Te5Ti [Cm, No. 8]; r²SCAN+rVV10; elastic stiffness C44: 11.5 GPa; elastic stiffness C55: 4.5 GPa; elastic stiffness C66: 32.9 GPa; elastic stiffness C15: 0.4 GPa; elastic stiffness C25: -0.7 GPa; elastic stiffness C35: 0.9 GPa
MgMnTe2 [R3m, No. 160]; r²SCAN+rVV10; effective mass of holes in the a–b plane: 0.63 mₑ; m*h,∥c: 20 mₑ
Mn2S8Ti3 [C2/m, No. 12]; r2SCAN; rate of change of the band gap with pressure: -5.8 meV/GPa; calculated volume deformation potential of the band gap aV: 0.29 eV; calculated logarithmic volume derivative of the minimum direct bandgap: 0.61 eV; logarithmic derivative of the magnetic moment with respect to volume: 0.28; incompressibility K: 50.2 GPa
Hf4CoRu3 [Pmmm]; r2SCAN; average volume per atom: 16.6 Å^3/atom
Ti6AlC4 [Cmcm]; r2SCAN; minimum titanium–carbon bond distance d_min: 2.05 Å; minimum titanium–aluminum bond distance d_min: 2.63 Å
SbSc4Te3 [Cmmm, No. 65]; r²SCAN+rVV10 (remark: metallic, and in good metals electrons carry most of the heat); bulk-to-shear modulus ratio: 1.86; speed of sound (longitudinal): 4.58 km/s; transverse sound velocity: 2.56 km/s; Debye-averaged speed of sound: 2.85 km/s; ΘD: 290 K; minimum phonon thermal conductivity: 0.63 W/mK
Mg2Ni [I4/mmm, No. 139]; r2SCAN; mean Bader effective charge QB of Mg: 1.39 e; mean Bader effective charge QB of Ni: -2.79 e
C30H30Er2N2O16 [P-1, No. 2]; r²SCAN+rVV10; formation energy per atom: -0.67 eV per atom